Computed values

The reaction P-O + HCl → P-Cl + H-O of one molecule with one P-O bond in PSG with a cation fraction P/(P + Si) of 1/9 (model Si32P4O74) (at the top of the barrier, for one 1.6 Å bond picked for a low TS, first shell of attacked P: 4 O, of leaving O: 2 P, angle at that O: 133°) was studied in r2SCAN+rVV10 (remark: the glass is a bond-switching model; other bonds change too; the highest of 2 saddles; a higher saddle may lie on the way), where its P–O distance for the scissile bond (attacked to departing atom) equals 2.37 Å, its distance between the attacked P and the Cl of the molecule equals 1.97 Å, its Cl–H distance (Cl from the molecule, H the transferred atom) equals 3.16 Å and its O(leaving)–H(transferred) distance equals 1.55 Å.

Within r2SCAN-D4//ωB97X-D3(BJ), the gas-phase ion-pair formation e⁻ + SnMe(NH2) → Sn(NH2)⁺ + CH3⁻ + e⁻ (remark: not checked against measurements) is found to have a thermochemical reaction threshold ΔE(0 K) of 9.10 eV.

AlAuCa in Pnma (r2SCAN cell and atomic positions, with c > a > b) was studied in LAK, where its ballistic conductance per unit area across the (001) plane equals 0.357 ×10¹⁵ S/m², its ballistic conductance per unit area across the (100) plane equals 0.306 ×10¹⁵ S/m², its ballistic conductance per unit area across the (010) plane equals 0.403 ×10¹⁵ S/m², its ballistic conductance per unit area across the (110) plane equals 0.386 ×10¹⁵ S/m², its ballistic conductance per unit area across the (101) plane equals 0.345 ×10¹⁵ S/m² and its ballistic conductance per unit area across the (011) plane equals 0.412 ×10¹⁵ S/m².

Within DD-RSH-CAM, Ru(Si) in Si2ON2 in Cmc21 is found to have a nearest-neighbor Ru-O distance (charge state -1) of 1.91 Å, an off-centre displacement of the Ru atom at charge -1 of 0.30 Å, a nearest-neighbor Ru-O distance (charge state -2) of 1.95 Å, an off-centre displacement of the Ru atom at charge -2 of 0.40 Å, a nearest-neighbor Ru-N distance (charge state -3) of 2.06 Å and an off-centre displacement of the Ru atom at charge -3 of 0.65 Å.